| Crystal | Symmetry | Case | Functional | Result |
|---|---|---|---|---|
| CuSr2LiO4 | P4/mmm | magnesium atom occupying a lithium lattice site, substituted fraction x = 1/4 | r2SCAN | lattice constant a 5.555 Å; lattice constant c 3.422 Å; mean distance from the doped site to its 4 nearest neighbours 1.995 Å; change in volume per atom 0.791 % |
| zinc metavanadate (ZnV2O6) | Amm2 | - | r2SCAN | lattice constant a 5.144 Å; lattice constant b 5.378 Å; lattice constant c 9.646 Å |
| Cu2AlTeSe2 | Cmc21 | - | r2SCAN | lattice constant a 11.92 Å; lattice constant b 6.903 Å; lattice constant c 6.697 Å; density 5.301 g/cm³; mean distance to the nearest neighbour 2.417 Å; shortest distance between two atoms 2.380 Å |
| PtSi3P2 | P1 | antimony atom occupying a silicon lattice site (site 3 of 6), substituted fraction x = 1/24 | r2SCAN | lattice constant a 4.898 Å; lattice constant b 5.536 Å; lattice constant c 8.134 Å; mean distance from the doped site to its 4 nearest neighbours 2.511 Å; change in volume per atom 1.517 % |